| Compound | Symmetry | System | Theory | Remark | Calculated bandgap [eV] | lab value |
|---|---|---|---|---|---|---|
| Ba2Mg2As2O | I4/mmm | - | r2SCAN | - | 0.69 | - |
| HfTi2GeO8 | C2/m | - | HSE06 | - | 3.41 | - |
| CoSn2 | I4/mcm | - | HSE06 | - | 0.00 | - |
| RbNa2TaSe4 | I-42m | at 4 GPa | HSE06 | - | 2.84 | - |
| MgHfIrIn | F-43m | - | r2SCAN | - | 0.93 | - |
| MgCd4S2Se3 | Imm2 | -3% biaxial strain in the (001) plane | HSE06 | - | 1.91 | - |
| CdIn2SnO6 | R3 | +1.5% uniaxial strain along [1-100] | MS1 | - | 1.34 | - |
| Fr2Cd2BrCl5 | Amm2 | - | HSE06 | - | 4.71 | - |
| RhIn2 | P4/mmm | on the lattice of CoIn2 | AM05 | - | 0.00 | - |
| CsNa2H3 | Immm | - | RS-DDH+SOC | - | 5.13 | - |
| ZrSi2 | I4/mmm | - | WC | - | 0.00 | ZrSi2 (Cmcm): band gap 0 eV (metallic, no gap) |
| SnC4Si | P1 | - | PBEsol | doubtful: the cells may differ in a second way, such as a distortion that only some of them made, so their differences needn't come from the stated change | 0.00 | - |
| Mg3Pd2In | P4/mmm | - | HSE06 | - | 0.00 | - |
| NaMgHgSb | F-43m | - | HSEsol | - | 0.49 | - |
| Cs3AgAuI | I4/mmm | - | DSH | - | 1.37 | - |
| Cd4HgS3Te2 | R3m | +4.5% shear strain between [11-20] and [1-100] | HISS | - | 0.52 | - |